Calculations on a sheet of InTe (R3m, rhombohedral) (3 ML) with PBE+D3(BJ) (remark: doubtful) yield an electron affinity (EA) of 4.10 eV.

With PBE+D3(BJ), we obtain for a sheet of In2Ga2Te2SeS an electron affinity (EA) of 4.32 eV.

Calculations on the (010) surface of HfZrO4 (Pc, monoclinic) (5.0 Å thick) with LDA yield an electron affinity (EA) of 3.94 eV.

With HSE06@PBE, we obtain for the (010) surface of SnS (Pnma) (8.1 Å film) an electron affinity (EA) of 3.82 eV. Experiment gives SnS (Pnma) an electron affinity of 3.65 eV (single crystal, 300 K, XPS and IPES).

Calculations on a sheet of As2Se3 (C2/m, monoclinic) (2 ML) with r²SCAN yield an electron affinity (EA) of 4.39 eV.

Calculations on the (11-20) surface of Al4PBi2Sb (P3m1, trigonal) (10.8 Å thick) with GGA-PBE yield an electron affinity (EA) of 3.79 eV.

With HSE06@PBE, we obtain for the (111) surface of vacancy-ordered double perovskite Cs2SnCl6 (11.9 Å thick) an electron affinity (EA) of 3.69 eV.

Calculations on a (110) film of InP (around 12 angstroms thick, outermost phosphorus swapped out for arsenic) with LDA yield an electron affinity (EA) of 4.20 eV.